DFT results

When O vacancy with added F near the amorphous HfO2/amorphous Al2O3 interface (1.9 Å deep in a-Al2O3, measured from interface 1) is calculated with DFT-HSE06 (remark: one site in one model; shallow levels aren't counted), the stable charge state across the a-HfO2 band gap is 1 e.